Computed values

With HSE06+MBD-FI (on r2SCAN+rVV10's structures), we obtain for Hf1 S6 Zr1 [Pm] (scheme: MBD-FI, parts: layers) a HSE06+MBD-FI exfoliation energy of 16.7 meV/Å^2.